Calculated properties

| formula | space group | theory | calculated electronic band gap [eV] |
|---|---|---|---|
| HfSnS2Se2 | P2/m | LDA | 0.0 |